At the PBEsol level, Pb2CuO2Br [R-3m] shows a V/N of 21.9 Å3/atom.
At the SevenNet-l3i5 (machine-learned potential) level, Ni4Cd3Si3 (nickel cadmium silicide) [Pm] shows a V/N of 15.1 Å3/atom.
At the PET-OMAD-S (machine-learned potential) level, CSi3 [P3m1] (-0.5% uniaxial strain along [0001]) shows a V/N of 14.5 Å3/atom.
At the PBE level, MoCo4Ni3 [P-4m2] shows a V/N of 11.3 Å3/atom.